Simulation summary

Calculations on a monoclinic CoTh3Te2(131) slab (#12) (no spin) with r²SCAN yield a work function of 3.17 eV.
With r2SCAN+rVV10, we obtain for a cubic ErTl7(110) slab (#225) a work function of 3.79 eV.
With r²SCAN, we obtain for a L12 AgAu3(111) slab (#221) a work function of 4.93 eV.
With r²SCAN, we obtain for a triclinic Sc3Zr4N8(120) slab (#2) a work function of 2.73 eV.
Calculations on the (101) surface of UTi3Tc4 (Pmmm) with r²SCAN yield a work function of 3.58 eV.
Calculations on a cubic LaIn3(111) slab (#221) with r²SCAN yield a work function of 3.62 eV.
Calculations on the (112) surface of SrAg2Au4 (I4/mmm) with r²SCAN yield a work function of 3.85 eV.
Calculations on a monoclinic Pd6P(100) slab (#14) with r²SCAN yield a work function of 4.57 eV.
With r2SCAN+rVV10, we obtain for a monoclinic Hf3ZrN(11-2) slab (#10) a work function of 3.94 eV.
With r2SCAN+rVV10, we obtain for a tetragonal Nd2ZnSb4(110) slab (#115) a work function of 4.26 eV.
With r²SCAN, we obtain for the (001) surface of HfNi3Ge2 (C2/m) a work function of 4.64 eV.
Calculations on a hexagonal MgAu2Ga(10-11) slab (#194) with r2SCAN+rVV10 yield a work function of 4.03 eV.
With r²SCAN, we obtain for a tetragonal V4Ga2N(100) slab (#141) a work function of 4.27 eV.
Calculations on a hexagonal Lu2In(10-10) slab (#194) with r2SCAN+rVV10 yield a work function of 3.68 eV.
With r²SCAN, we obtain for a rhombohedral Zr4O(11-26) slab (#148) a work function of 3.68 eV.
With r²SCAN, we obtain for the (201) surface of CaPt2Ge2 (P4/nmm) a work function of 3.88 eV.
With r²SCAN, we obtain for a tetragonal Ca8Y(301) slab (#139) a work function of 3.03 eV.
With r²SCAN, we obtain for the (102) surface of FeCo2 (I4/mmm) a work function of 4.49 eV.
With r²SCAN, we obtain for an orthorhombic ZrCoCu(103) slab (#74) a work function of 4.07 eV.
Calculations on the (102) surface of Nb5Si3 (I4/mcm) with r²SCAN yield a work function of 4.14 eV.
With r²SCAN, we obtain for an orthorhombic Y2Si(201) slab (#62) a work function of 3.36 eV.
Calculations on an orthorhombic ScZr2N2(010) slab (#71) with r²SCAN yield a work function of 3.07 eV.
With r²SCAN, we obtain for a tetragonal Fe5Ir4(301) slab (#139) a work function of 5.06 eV.
With r2SCAN+rVV10, we obtain for a rhombohedral BiSc3Te2(01-18) slab (#166) a work function of 3.44 eV.
With r2SCAN+rVV10, we obtain for a tetragonal Sc4TaRu5(110) slab (#123) a work function of 4.25 eV.
Calculations on a hexagonal YCu2Ga3(20-21) slab (#191) with r2SCAN+rVV10 yield a work function of 4.11 eV.
Calculations on an orthorhombic TaB(001) slab (#63) with r²SCAN yield a work function of 3.61 eV. Experiment gives TaB (Cmcm) a work function of 2.89 eV.
Calculations on an orthorhombic Co2Si(001) slab with r²SCAN yield a work function of 4.61 eV.
Calculations on an orthorhombic Li2TaO3(103) slab (#71) with r²SCAN yield a work function of 2.18 eV.
Calculations on an orthorhombic TaZnAl(010) slab (#38) with r²SCAN yield a work function of 4.48 eV.
With r²SCAN, we obtain for the (221) surface of V3Co (Pm-3n) (no spin) a work function of 3.94 eV.
Calculations on a tetragonal ordered FeGa0.25Al0.75(112) slab (#139) with r²SCAN yield a work function of 4.47 eV.